Q: What does DFT-r2SCAN give for B6O12SeZn4 (I-43m, #217)?
A: The enthalpy of formation is -2.2 eV per atom.